compound; space group; system; functional; remark; WF [eV]; experiment
MoWTa; Fmm2, no. 42; (110) facet, 3.9-Å-thick slab; PBE; -; 4.2; -
C14 Laves phase Re2Zr; -; (10-10) facet, 4.6-Å-thick slab; PBE; -; 3.9; -
Sn2AuCu2Ag; I4mm, no. 107; (100) facet, 6.3-Å-thick slab; PBE+D3; -; 4.4; -
Bi2Te3; -; Zn-on-Bi substitution in a sheet, x_Zn = 12.5%; PBEsol+D3(BJ); doubtful; 5.4; -
L21-AlNi2Ti; -; (110) facet, 8.3-Å-thick slab; r2SCAN; -; 4.3; -
CdI2-type FeBr2; P-3m1; sheet, 2 layers; rev-vdW-DF2; -; 5.4; -
ZnAg3; Pm-3m, no. 221; (111) facet, 9.2-Å-thick slab; vdW-DF; -; 4.3; -
Si5C; P3m1, no. 156; (11-20) facet, 5.4-Å-thick slab; PBEsol; doubtful; 4.8; -
FeCeSi; P4/nmm, no. 129; (100) facet, 8.0-Å-thick slab; PBEsol; -; 3.3; -
NiAl3; C2/m; (010) surface, 8.3 Å film; r2SCAN; -; 4.4; -
ZrHfSi2; -; (100) slab, thickness ≈ 11 Å, indices referred to the ordered cell, Ta substituted for the outermost Zr; PBEsol; -; 4.2; -
Cr2In; I4/mmm; (100) surface, 9.0 Å film; r²SCAN+rVV10; -; 4.1; -
MoWS3Se; -; Sc-on-Mo substitution in a sheet, x_Sc = 25%; HSE06; doubtful; 5.9; -
ScLa3; -; (0001) slab, with a thickness of about 8 Å; LDA; -; 3.4; -
NiRuSi2; P2_1, no. 4; (001) facet, 9.1-Å-thick slab; PW91; -; 4.4; -
AlLiSi; P4/nmm, no. 129; (001) facet, 13.2-Å-thick slab; r²SCAN+D3(BJ); -; 3.1; -
Pt2GeSi; P2_1/m, no. 11; (010) facet, 3.6-Å-thick slab; r2SCAN; -; 5.0; -
Li2Mg; Cmcm; (100) surface, 12.2 Å film; r²SCAN+D3(BJ); -; 3.4; -
SnAlY2Si2; C2/m, no. 12; (010) facet, 8.3-Å-thick slab; revPBE; -; 3.3; -
IrPtGe2; Pmn21; (100) surface, 5.5 Å film; PBEsol+SOC; -; 4.7; -
InBP2; P3m1; (11-20) surface, 5.5 Å film; LDA; doubtful; 5.2; -
Cu4Zn; I4/m; (110) surface, 8.2 Å film; PBE; -; 4.3; -
TaMoSe4; -; neutral Ta vacancy in a sheet, 36-atom cell; r2SCAN; -; 5.4; -
orthorhombic CoMnSi; -; (100) facet, 5.7-Å-thick slab; PBE; -; 4.0; -
IrBa2O4; -; (001) slab, thickness ≈ 13 Å, indices referred to the ordered cell, Sr substituted for the outermost Ba; r2SCAN; -; 2.9; -
Sn2HfS5Se; -; P-on-S substitution (site 3 of 5) in a sheet, x_P = 10%; r2SCAN; doubtful; 6.5; -
Si3CGe2; P3m1; (11-20) surface, 5.5 Å film; AM05; -; 4.7; -
WHfN2; P-6m2, no. 187; (11-20) facet, 5.9-Å-thick slab; PBE; -; 4.1; -
alpha-Ga; -; (010) facet, 15.5-Å-thick slab; PBE; -; 4.5; Ga (A11, Cmce): work function = 4.16 eV (photoelectric)
AlCuAg; P3m1, no. 156; (11-20) facet, 5.6-Å-thick slab; RPBE; -; 3.9; -
PtSnNbSe2S4; -; 2D sheet; LDA; doubtful; 5.0; -
In5Ag2; -; (001) slab, ~7 Å thick ({210} of the parent cubic lattice), outermost In replaced by Au; RPBE; -; 4.0; -